First-principles data

Q: What does HSE give for a vacancy of C next to a vacancy of C in 4H-SiC in P63mc (in its lowest form at each charge) (remark: not checked against measurements)?
A: The lowest eigenvalue of the elastic dipole tensor in charge state +2, with the Fermi level at the VBM (positive for lattice expansion) is -16.9 eV, the elastic dipole P_mid (intermediate eigenvalue, positive for outward expansion of the crystal), charge +2, EF = VBM is -6.3 eV and the maximum principal elastic dipole, charge +2, EF − E_VBM = 0 (positive for expansion) is 13.7 eV.

Q: What does r²SCAN give for O on N's site next to O on N's site in wurtzite AlN in P63mc (in its lowest form at each charge) (remark: not checked against measurements)?
A: The lowest eigenvalue of the elastic dipole tensor in charge state -2, with the Fermi level at the VBM (positive for lattice expansion) is -1.7 eV, the elastic dipole P_mid (intermediate eigenvalue, positive for outward expansion of the crystal), charge -2, EF = VBM is 21.4 eV and the maximum principal elastic dipole, charge -2, EF − E_VBM = 0 (positive for expansion) is 22.9 eV.

Task: estimate the HSE result for N at an interstitial site in hafnon (hafnium silicate) (in the lowest form on its migration path) (remark: a rival form or path lies close; not checked against measurements).
Answer: lowest eigenvalue of the elastic dipole tensor in charge state -3, with the Fermi level at the VBM (positive for lattice expansion) 4.9 eV, elastic dipole P_mid (intermediate eigenvalue, positive for outward expansion of the crystal), charge -3, EF = VBM 7.2 eV and maximum principal elastic dipole, charge -3, EF − E_VBM = 0 (positive for expansion) 20.2 eV

Q: What does HSE give for a substitutional Sn impurity at the Ti site in anatase titanium dioxide in No. 141 (in its lowest form at each charge) (remark: not checked against measurements)?
A: The lowest eigenvalue of the elastic dipole tensor in charge state 0 (positive for lattice expansion) is 9.2 eV, the P2 (q = 0), elastic dipole tensor eigenvalue with P1 ≤ P2 ≤ P3 (positive for expansion) is 9.3 eV and the maximum eigenvalue of the elastic dipole tensor Pij for q = 0 (positive = expansive) is 9.3 eV.

Task: estimate the r²SCAN result for C on Si's site in MnP-type NiSi in Pnma (remark: not checked against measurements).
Answer: algebraically smallest eigenvalue of Pij, the elastic dipole tensor (positive if the crystal expands) -8.8 eV, second-largest principal component of the elastic dipole tensor (positive if the defect expands the lattice) -8.2 eV and highest principal component of the elastic dipole tensor, P_max (positive for expansion of the host) -1.9 eV

Task: estimate the HSE result for H at an interstitial site complexed with a substitutional Cl impurity at the O site in cuprous oxide in No. 224 (in its lowest form at each charge) (remark: not checked against measurements).
Answer: lowest eigenvalue of the elastic dipole tensor in charge state 0 (positive for lattice expansion) 4.7 eV, P2 (q = 0), elastic dipole tensor eigenvalue with P1 ≤ P2 ≤ P3 (positive for expansion) 7.5 eV and maximum eigenvalue of the elastic dipole tensor Pij for q = 0 (positive = expansive) 11.0 eV

Task: estimate the RPBE result for a substitutional Pd impurity at the Ta site in θ-tantalum nitride (remark: not checked against measurements).
Answer: algebraically smallest eigenvalue of Pij, the elastic dipole tensor (positive if the crystal expands) -3.5 eV, second-largest principal component of the elastic dipole tensor (positive if the defect expands the lattice) 5.8 eV and highest principal component of the elastic dipole tensor, P_max (positive for expansion of the host) 5.8 eV

Task: estimate the HSE result for a vacant O site complexed with a substitutional Mg impurity at the Zr site in monoclinic zirconia (in its lowest form at each charge) (remark: not checked against measurements).
Answer: lowest eigenvalue of the elastic dipole tensor in charge state -2, with the Fermi level at the VBM (positive for lattice expansion) -6.5 eV, elastic dipole P_mid (intermediate eigenvalue, positive for outward expansion of the crystal), charge -2, EF = VBM -2.1 eV and maximum principal elastic dipole, charge -2, EF − E_VBM = 0 (positive for expansion) 5.6 eV

Task: estimate the r²SCAN result for a vacant Ti site complexed with a substitutional Al impurity at the Ti site in C54-titanium disilicide (in the lowest form on its migration path) (remark: a rival form or path lies close; not checked against measurements).
Answer: algebraically smallest eigenvalue of Pij, the elastic dipole tensor (positive if the crystal expands) -6.8 eV, second-largest principal component of the elastic dipole tensor (positive if the defect expands the lattice) -0.7 eV and highest principal component of the elastic dipole tensor, P_max (positive for expansion of the host) 2.0 eV

Q: What does DD-r2SCAN give for Au at an interstitial site in monoclinic hafnium oxide (in its lowest form at each charge) (remark: not checked against measurements)?
A: The lowest eigenvalue of the elastic dipole tensor in charge state +3, with the Fermi level at the VBM (positive for lattice expansion) is 10.2 eV, the elastic dipole P_mid (intermediate eigenvalue, positive for outward expansion of the crystal), charge +3, EF = VBM is 19.7 eV and the maximum principal elastic dipole, charge +3, EF − E_VBM = 0 (positive for expansion) is 24.8 eV.

Task: estimate the DD-r2SCAN result for an oxygen–aluminum divacancy in θ-alumina in No. 12 (in its lowest form at each charge) (remark: the supercell may bias an open shell's anisotropy; not checked against measurements).
Answer: lowest eigenvalue of the elastic dipole tensor in charge state +1, with the Fermi level at the VBM (positive for lattice expansion) -5.6 eV, elastic dipole P_mid (intermediate eigenvalue, positive for outward expansion of the crystal), charge +1, EF = VBM -0.5 eV and maximum principal elastic dipole, charge +1, EF − E_VBM = 0 (positive for expansion) 2.3 eV

Q: What does DD-r2SCAN give for a substitutional Mg impurity at the Ga site complexed with a substitutional C impurity at the O site in monoclinic gallium oxide (in its lowest form at each charge) (remark: the pair may not be bound; not checked against measurements)?
A: The lowest eigenvalue of the elastic dipole tensor in charge state -1, with the Fermi level at the VBM (positive for lattice expansion) is -3.3 eV, the elastic dipole P_mid (intermediate eigenvalue, positive for outward expansion of the crystal), charge -1, EF = VBM is 13.8 eV and the maximum principal elastic dipole, charge -1, EF − E_VBM = 0 (positive for expansion) is 17.5 eV.